neutral hydrolysis of the Si–C bond of the SiC or SiCO model cluster Si(OH)3-CH2SiH3 in water, 3 further explicit waters, in pure water, an alternative to the lowest path found, dissociative path | ωB97M-V/SMD//B3LYP-D4 (remark: this method missed its lab check) | Gibbs energy barrier at 25 °C (largest rise from the reactants or any minimum reached first) 201.2 kJ/mol
Ga–Sb bond cleavage in GaCl2(H2O)-SbH2 (a cluster model of GaSb) by HBr in aqueous solution, 3 additional explicit water molecules, 1 M preassociated etchant, incoming ligand binds to the metal first | r²SCAN-D4/SMD//B3LYP-D4 (remark: this method missed its lab check; the metal has fewer neighbors than in many solids, so may react far more easily than its film; the metal may hold too few waters; ωB97M-V's barriers on metals are below measured ones) | Gibbs energy barrier at 25 °C (largest rise from the reactants or any minimum reached first) 67.9 kJ/mol | log10 of the Eyring rate per bond in s⁻¹ (25 °C, 1 mol/L of preassociated etchant) 0.9
SiON wet-etch step in which HF cleaves the Si-O bond of the model cluster Si(NHSiH3)(OSiH3)(OH)-OSiH3 in water, explicit solvation by 3 further H2O, 1 mol dm⁻³ etchant, associative mechanism as an alternative to the lowest route found | PBE0-D3(BJ)/SMD//B3LYP-D4 (remark: this method missed its lab check; a structure keeps a stray imaginary mode) | Gibbs energy barrier at 25 °C (largest rise from the reactants or any minimum reached first) 61.0 kJ/mol
F⁻-promoted hydrolytic rupture of the silicon–silicon bond in a Si(OH)3-SiH3 cluster representing silicon in aqueous medium, explicit solvation by 3 further H2O, 1 mol dm⁻³ etchant, by an associative mechanism | ωB97M-V/C-PCM//B3LYP-D4 (remark: this method missed its lab check) | Gibbs energy barrier at 25 °C (largest rise from the reactants or any minimum reached first) 60.8 kJ/mol | log10 of the Eyring rate per bond in s⁻¹ (25 °C, 1 mol/L of etchant) 2.1
H3O⁺-assisted HF attack on SiH(NH2)2–NHSiH3 (molecular model of hydrogen-rich SiN_x or polysilazane) in water with cleavage of the Si–N bond, 3 further explicit waters, etchant at 1 mol/L, its parts already together, a second alternative to the lowest path found, associative path | ωB97M-V/C-PCM//B3LYP-D4 (remark: this method missed its lab check; ωB97M-V's Si-N barriers are far below those from measured etch rates) | Gibbs energy barrier at 25 °C (largest rise from the reactants or any minimum reached first) 33.0 kJ/mol
Si-H bond breaking by aqueous H2F3⁻ etchant on silicon (SiH(SiH3)2-H cluster model), explicit solvation by 3 further H2O, 1 mol dm⁻³ etchant, by an associative mechanism | DLPNO-CCSD(T)/CBS//B3LYP-D4 plus ωB97M-V/SMD solvation (remark: this method missed its lab check) | Gibbs energy barrier at 25 °C (largest rise from the reactants or any minimum reached first) 95.0 kJ/mol | log10 of the Eyring rate per bond in s⁻¹ (25 °C, 1 mol/L of etchant) -3.8
Si-H bond breaking by aqueous OH⁻ etchant on silicon (Si(SiH3)(OH)2-H cluster model), explicit solvation by 3 further H2O, 1 mol dm⁻³ etchant, by an associative mechanism | ωB97M-V/C-PCM//B3LYP-D4 (remark: this method missed its lab check) | Gibbs energy barrier at 25 °C (largest rise from the reactants or any minimum reached first) 39.0 kJ/mol | log10 of the Eyring rate per bond in s⁻¹ (25 °C, 1 mol/L of etchant) 6.0
HO2⁻-induced Ta–O scission in TaO(OH)2-OTaO(OH)2 (a cluster mimicking Ta2O5) in aqueous medium via a pathway that preserves the reagent's O–O bond, 3 additional explicit H₂O, etchant at 1 mol L⁻¹, path starting with binding of the new group at the metal center | PBE0-D3(BJ)/SMD//B3LYP-D4 (remark: this method missed its lab check; rough, as its top isn't a saddle; the metal has fewer neighbors than in many solids, so may react far more easily than its film; the metal may hold too few waters; ωB97M-V's barriers on metals are below measured ones; forms with a further bridge, which can be much lower, were left out) | Gibbs energy barrier at 25 °C (largest rise from the reactants or any minimum reached first, even off the path) 64.4 kJ/mol | log10 of the Eyring rate per bond in s⁻¹ (25 °C, 1 mol/L of etchant) 1.5
the aqueous cleavage of the Si-O bond of SiF2-O in the ring SiF2O(SiH2O)4 (a cluster model of SiO2) by acid hydrolysis with H3O⁺, 3 further explicit waters, etchant at 1 mol/L, an alternative to the lowest path found, associative path | r²SCAN-D4/SMD//B3LYP-D4 (remark: this method missed its lab check; probably too high, as the hydronium must stay beside the bond) | Gibbs energy barrier at 25 °C (largest rise from the reactants or any minimum reached first) 74.8 kJ/mol
Al silicate Al-O scission by H2O2(aq) (cluster model Al(OH)2(H2O)-OSi(OH)3, no O-O scission), 3 additional explicit waters, etchant concentration 1 mol L⁻¹, via initial coordination of the entering ligand to the metal, not the lowest route located | LC-ωPBE-D3(BJ)/SMD//B3LYP-D4 (remark: this method missed its lab check; the metal has fewer neighbors than in many solids, so may react far more easily than its film; the metal may hold too few waters; ωB97M-V's barriers on metals are below measured ones; forms with a further bridge, which can be much lower, were left out) | Gibbs energy barrier at 25 °C (largest rise from the reactants or any minimum reached first) 59.3 kJ/mol
aqueous cleavage of the Sn-O bond of Sn(OH)3-OIn(OH)2(H2O) (a cluster model of an oxide of In, Ga, Zn or Sn, such as IGZO or ITO) by HF2⁻, 3 additional explicit H₂O, etchant at 1 mol L⁻¹, path starting with binding of the new group at the metal center | LC-ωPBE-D3(BJ)/SMD//B3LYP-D4 (remark: this method missed its lab check; the metal has fewer neighbors than in many solids, so may react far more easily than its film; the metal may hold too few waters; ωB97M-V's barriers on metals are below measured ones; forms with a further bridge, which can be much lower, were left out) | Gibbs energy barrier at 25 °C (largest rise from the reactants or any minimum reached first) 57.3 kJ/mol | log10 of the Eyring rate per bond in s⁻¹ (25 °C, 1 mol/L of etchant) 2.8
Sn–N bond cleavage in Sn(OH)3-NHSn(OH)3 (a cluster model of an oxidized tin nitride surface) by H3PO4 in aqueous solution, 3 additional explicit H₂O, etchant at 1 mol L⁻¹, path starting with binding of the new group at the metal center | ωB97M-V/SMD//B3LYP-D4 (remark: this method missed its lab check; rough, as its top isn't a saddle; the metal has fewer neighbors than in many solids, so may react far more easily than its film; the metal may hold too few waters; ωB97M-V's barriers on metals are below measured ones; forms with a further bridge, which can be much lower, were left out) | Gibbs energy barrier at 25 °C (largest rise from the reactants or any minimum reached first) 61.2 kJ/mol | log10 of the Eyring rate per bond in s⁻¹ (25 °C, 1 mol/L of etchant) 2.1